Relaxed structures from a DFT study of interstitial O in amorphous InGaZnO4 (cooled at 270 K/ps)

They can include metastable forms and reference structures, such as a clean host or a free molecule. Learned potentials proposed many of the starting structures, and made any amorphous part.

A periodic cell (Ga24In24O97Zn24), relaxed in r2SCAN:
169
Lattice="12.9061 0 0 0 12.9061 0 0 0 12.9061" pbc="T T T"
O 6.852 5.541 0.019
Zn 2.851 2.735 0.223
O 4.18 4.069 0.249
Zn 5.646 2.872 0.365
O 2.495 6.895 0.438
Zn 6.339 7.389 0.412
O 4.352 1.372 0.65
Ga 10.653 10.418 0.683
O 6.043 11.958 0.723
O 10.068 4.233 0.849
O 11.363 12.082 0.84
O 7.459 2.751 1.063
O 12.144 6.073 1.069
Zn 10.459 2.318 1.289
O 8.907 10.453 1.261
O 11.585 9.049 1.446
In 8.014 4.739 1.48
Zn 0.755 2.095 1.595
In 1.184 5.886 1.65
In 3.159 8.476 1.648
O 1.552 10.114 1.62
O 1.72 3.88 1.836
O 5.016 7.473 1.827
O 9.543 0.799 2.12
O 8.195 7.423 2.329
O 2.236 1.109 2.434
Zn 7.77 1.328 2.379
Zn 10.953 5.285 2.373
Ga 4.229 1.074 2.509
O 12.022 1.707 2.468
Ga 8.298 9.234 2.468
In 1.852 12.002 2.499
Ga 11.146 12.866 2.586
Zn 6.062 11.774 2.674
O 1.458 7.598 2.939
O 6.616 9.931 2.872
In 0.022 9.218 3.019
O 4.035 12.045 2.997
O 4.314 2.842 3.146
O 6.541 5.096 3.142
O 12.618 11.587 3.133
O 6.06 0.777 3.163
Ga 5.057 6.242 3.178
O 9.182 4.992 3.303
Ga 2.833 3.892 3.366
O 12.328 4.887 3.731
O 3.425 5.635 3.695
O 3.701 9.05 3.755
Ga 7.811 6.487 3.899
O 11.635 7.686 3.913
O 9.444 9.767 3.908
O 7.756 2.487 4.031
Zn 5.952 3.4 3.961
Ga 5.548 8.982 4.013
O 6.082 7.28 4.418
O 1.793 3.12 4.637
O 1.914 12.282 4.622
O 10.574 12.488 4.568
Ga 9.009 3.66 4.664
O 7.578 12.185 4.744
In 12.569 3.078 4.796
Ga 10.217 8.369 4.846
Ga 12.346 6.299 4.897
In 2.393 7.824 4.925
Zn 2.005 1.278 5.03
Ga 9.186 11.3 4.961
O 10.536 2.812 5.143
O 0.781 9.359 5.062
In 3.839 11.558 5.104
In 12.723 12.193 5.145
Ga 6.854 1.101 5.157
O 8.964 7.109 5.174
O 5.523 10.111 5.513
O 0.036 1.238 5.774
O 5.747 2.667 5.777
O 1.069 6.402 5.781
Zn 10.104 1.106 5.886
O 8.258 4.657 6.015
O 5.404 12.871 5.975
O 10.966 9.175 6.346
Ga 6.735 11.384 6.326
O 11.27 6.196 6.393
O 8.171 1.379 6.513
Ga 12.752 9.654 6.622
O 8.49 10.599 6.555
Ga 9.442 5.913 6.72
Zn 4.475 1.593 6.798
O 0.23 3.735 6.847
O 3.052 10.746 6.84
O 2.658 0.967 6.912
O 3.303 7.89 6.891
Zn 6.544 3.992 6.99
O 12.736 11.43 7.036
Ga 1.264 5.205 7.177
O 5.775 5.716 7.243
In 4.664 9.503 7.452
O 10.167 12.881 7.491
O 2.909 4.865 7.829
O 8.843 7.32 7.774
In 1.012 1.901 7.874
In 9.533 9.355 7.924
Zn 7.043 6.854 8.014
Zn 11.873 7.103 8.005
O 6.057 10.929 8
Zn 2.477 12.099 8.064
Ga 8.64 0.733 8.189
O 0.312 8.804 8.201
Zn 11.748 3.957 8.293
O 10.019 4.791 8.3
Zn 2.177 8.693 8.335
In 4.223 6.423 8.389
O 4.588 2.479 8.499
O 11.992 2.034 8.679
O 0.178 5.713 8.66
O 5.595 8.092 8.69
In 11.823 12.625 8.686
O 7.111 3.7 8.895
O 7.105 0.198 9.034
O 1.057 0.004 9.112
Ga 3.425 3.68 9.211
Ga 8.905 3.701 9.235
O 10.89 8.077 9.28
O 10.856 10.774 9.284
O 3.468 9.851 9.43
O 9.288 1.926 9.466
O 1.852 2.847 9.593
O 3.642 11.32 9.578
Ga 5.729 11.785 9.606
In 6.111 1.889 9.722
O 2.737 7.371 9.73
O 8.451 9.394 9.736
O 7.518 6.615 10.021
Zn 9.405 7.072 10.039
O 4.514 4.923 10.148
In 12.315 9.455 10.183
In 1.018 6.378 10.44
Zn 11.052 2.047 10.487
In 6.626 8.533 10.538
O 4.984 0.311 10.603
Ga 9.59 10.481 10.643
O 11.789 0.211 10.838
In 6.682 4.937 10.891
O 11.779 3.869 10.96
Zn 3.707 8.654 11.028
O 6.004 10.578 10.97
Zn 0.742 3.359 11.146
O 8.868 4.187 11.056
In 0.944 0.075 11.259
O 0.658 10.778 11.273
O 0.185 7.947 11.417
O 6.5 2.851 11.482
O 1.8 4.922 11.586
O 5.04 7.345 11.611
O 8.892 11.829 11.617
O 10.274 6.482 11.702
Ga 10.45 4.683 11.948
O 10.735 9.622 11.875
Zn 8.303 2.484 12.107
In 3.731 5.737 12.085
O 10.068 1.866 12.312
Zn 10.393 12.895 12.264
In 4.455 12.463 12.43
O 1.175 1.939 12.474
O 7.423 8.713 12.489
Ga 1.8 10.449 12.644
O 3.387 9.571 12.675
In 7.362 10.769 12.659
O 2.368 12.243 12.734
In 11.531 7.663 12.786

A periodic cell (Ga24In24O97Zn24), relaxed in HSE06:
169
Lattice="12.9061 0 0 0 12.9061 0 0 0 12.9061" pbc="T T T"
O 6.862 5.522 0.01
Zn 2.861 2.701 0.229
O 4.172 4.054 0.222
Zn 5.653 2.88 0.341
Zn 6.33 7.37 0.398
O 2.494 6.855 0.466
O 4.38 1.364 0.648
Ga 10.633 10.382 0.68
O 5.996 11.888 0.697
O 10.064 4.223 0.842
O 11.331 12.043 0.848
O 7.46 2.754 1.057
O 12.162 6.068 1.089
Zn 10.453 2.294 1.273
O 8.89 10.411 1.252
O 11.609 9.04 1.434
In 8.012 4.73 1.477
Zn 0.754 2.073 1.58
In 3.152 8.45 1.646
O 1.564 10.144 1.636
In 1.189 5.875 1.682
O 1.714 3.868 1.83
O 5.008 7.46 1.813
O 9.533 0.782 2.123
O 8.189 7.427 2.335
O 2.249 1.07 2.366
Zn 7.766 1.33 2.38
O 12.013 1.669 2.408
Zn 10.955 5.26 2.371
Ga 4.237 1.054 2.502
Ga 8.281 9.231 2.489
Zn 6.021 11.749 2.644
In 1.849 11.992 2.561
Ga 11.139 12.854 2.572
O 1.451 7.604 2.946
O 6.609 9.927 2.904
In 0.026 9.223 3.015
O 4.022 12.042 3.044
O 6.064 0.745 3.147
O 6.536 5.094 3.138
O 4.301 2.803 3.166
Ga 5.053 6.242 3.169
O 12.621 11.588 3.155
Ga 2.831 3.868 3.35
O 9.17 4.976 3.285
O 3.432 5.597 3.656
O 3.699 9 3.744
O 12.318 4.896 3.756
Ga 7.805 6.484 3.89
O 11.643 7.715 3.926
O 9.43 9.768 3.922
O 7.745 2.481 4.033
Zn 5.941 3.395 3.958
Ga 5.534 8.979 4.033
O 6.079 7.276 4.408
O 1.768 3.113 4.61
O 10.572 12.48 4.571
Ga 9.002 3.657 4.655
O 1.913 12.313 4.655
O 7.593 12.202 4.796
In 12.566 3.116 4.855
Ga 12.35 6.324 4.896
In 2.37 7.869 4.941
Ga 10.21 8.371 4.85
Ga 9.191 11.297 4.98
Zn 1.983 1.299 5.086
O 10.536 2.812 5.111
O 8.977 7.091 5.15
O 0.77 9.37 5.068
In 3.851 11.616 5.145
In 12.71 12.222 5.148
Ga 6.864 1.111 5.178
O 5.506 10.124 5.518
O 0.02 1.256 5.787
O 5.755 2.678 5.783
O 1.077 6.413 5.775
Zn 10.105 1.11 5.875
O 8.274 4.657 6.01
O 5.408 12.892 5.988
Ga 6.743 11.378 6.327
O 11.277 6.207 6.388
O 10.958 9.165 6.354
O 8.185 1.409 6.517
Ga 12.733 9.667 6.624
O 8.495 10.583 6.565
Ga 9.453 5.913 6.713
Zn 4.487 1.619 6.819
O 3.062 10.77 6.847
O 2.66 0.996 6.942
O 0.253 3.743 6.869
O 3.302 7.922 6.889
Zn 6.556 4.016 6.987
O 12.704 11.441 7.019
Ga 1.27 5.226 7.179
O 5.771 5.731 7.252
In 4.663 9.522 7.459
O 10.173 12.901 7.5
O 8.839 7.32 7.747
O 2.91 4.894 7.839
In 1.015 1.907 7.911
In 9.528 9.337 7.927
Zn 7.042 6.869 8.021
Zn 11.866 7.113 8.005
O 6.056 10.944 7.992
Zn 2.493 12.12 8.082
Ga 8.653 0.76 8.186
O 0.309 8.832 8.204
Zn 11.765 3.965 8.325
O 10.028 4.785 8.285
Zn 2.177 8.726 8.331
In 4.224 6.445 8.382
O 4.593 2.493 8.523
O 12.004 2.036 8.69
O 0.184 5.734 8.656
O 5.589 8.107 8.686
In 11.816 12.621 8.688
O 7.12 3.709 8.893
O 7.12 0.217 9.022
O 1.044 0.001 9.114
Ga 3.433 3.706 9.214
Ga 8.911 3.718 9.231
O 10.884 8.082 9.28
O 10.857 10.771 9.293
O 3.481 9.88 9.429
O 9.294 1.948 9.46
O 1.868 2.863 9.588
O 3.659 11.313 9.569
Ga 5.762 11.791 9.602
In 6.126 1.897 9.711
O 2.737 7.392 9.708
O 8.462 9.364 9.74
O 7.518 6.618 10.023
O 4.523 4.942 10.145
Zn 9.401 7.105 10.085
In 12.306 9.452 10.192
In 1.038 6.397 10.416
Zn 11.048 2.042 10.495
In 6.618 8.526 10.532
O 5.025 0.311 10.593
Ga 9.593 10.457 10.643
O 11.788 0.203 10.833
In 6.681 4.942 10.881
O 6.032 10.567 10.943
O 11.781 3.862 10.97
O 8.875 4.199 11.05
Zn 3.699 8.651 11.023
In 0.933 0.059 11.249
Zn 0.757 3.368 11.152
O 0.636 10.766 11.297
O 0.173 7.93 11.396
O 6.508 2.862 11.459
O 1.819 4.94 11.532
O 5.026 7.333 11.602
O 8.891 11.789 11.626
O 10.29 6.482 11.724
Ga 10.453 4.683 11.947
O 10.73 9.594 11.874
Zn 8.307 2.503 12.101
In 3.727 5.729 12.09
O 10.055 1.843 12.304
Zn 10.39 12.874 12.261
O 1.183 1.925 12.45
In 4.462 12.492 12.403
O 7.399 8.703 12.472
In 7.354 10.745 12.649
O 2.401 12.237 12.642
O 3.338 9.519 12.682
Ga 1.801 10.463 12.656
In 11.564 7.644 12.794
